Q: What does DFT (r2SCAN) give for Zn$_\text{Cd}^{0}$ in a sheet of Zn$_{2}$CdSe$_{3}$ (36-atom supercell) (remark: doubtful: the result may have an error that comes from the set-up or the analysis)?
A: The avg. 1NN radial relaxation around the defect (+ outward, − inward) is -0.089 Å.